Calculated properties

Task: estimate the one-shot HSE06 on r²SCAN+rVV10 orbitals and geometries result for a free-standing (001) slab of polar orthorhombic (Pca21) ZrO2 with 6 cation layers (polar axis along c, 1×2 cell, OH⁻ added to the positive face and H⁺ to the negative face, 2 of each per 53 Å² cell) (remark: not checked against measurements; sensitive to the arrangement of H; the k-mesh can miss a band edge).
Answer: electron affinity (from the bulk band edge, polarization's positive face) 1.88 eV and electron affinity (from the bulk band edge, polarization's negative face) 0.96 eV

Q: What does one-shot HSE06 on r²SCAN+rVV10 orbitals and geometries give for a free-standing (001) slab of polar orthorhombic (Pca21) HfO2 with 12 cation layers (P along c, 1 F⁻ adsorbed on the P+ surface and 1 F substituting for O on the P− surface per 26 Å²) (remark: not checked against measurements; the k-mesh can miss a band edge)?
A: The electron affinity (from the bulk band edge, polarization's positive face) is 1.49 eV and the electron affinity (from the bulk band edge, polarization's negative face) is 1.86 eV.

Q: What does HSE06 on r²SCAN+rVV10 geometries give for a free-standing (001) slab of polar orthorhombic (Pca21) Hf0.5Zr0.5O2 with 6 cation layers (polar c axis, alternating Hf and Zr planes, 1×2 supercell, 2 OH⁻ adsorbed on the positive surface and 2 H⁺ on the negative surface per 53 Å² cell) (remark: not checked against measurements; sensitive to the arrangement of H; the k-mesh can miss a band edge)?
A: The electron affinity (from the bulk band edge, polarization's positive face) is 1.80 eV and the electron affinity (from the bulk band edge, polarization's negative face) is 0.75 eV.